Mn substituting for Al at the Σ5 (310)[001] symmetric tilt grain boundary in CsCl-type NiAl, one solute atom per 0.78 nm²; GGA-PBEsol (remark: not checked against measurements); energy change on moving the solute from a substitutional site in bulk NiAl to the most stable segregation site: 0.02 eV